Calculated properties

Calculations on ordered Sr$_{0.5}$Ca$_{0.5}$Mg$_2$Ag [Pmm2] with HSE06 (remark: doubtful: it includes the strain energy of another functional's geometry) yield an enthalpy of mixing ΔH$_{mix}$ from the Pmm2 end members SrCaAg$_6$ and SrCaMg$_6$ of -73.60 meV/atom.